Simulation summary

r2SCAN+rVV10 predicts that the reaction As-Se + H2O → As-OH + H-Se of one molecule with one As-Se bond in glassy As2Se3 (at one 2.4 Å bond picked as typical, with the attacked As bonded to 3 Se, and the leaving Se to 1 Se and 1 As at an angle of 97° to the bond, in the product) (remark: a learned potential made the glass) has an internuclear distance r between the attacked arsenic and the leaving selenium of 3.15 Å, an internuclear distance r between the attacked arsenic and the oxygen of the attacking molecule of 1.81 Å, a separation between the incoming molecule's O and the transferred H of 3.15 Å and a distance between the leaving Se and the transferred H of 1.48 Å.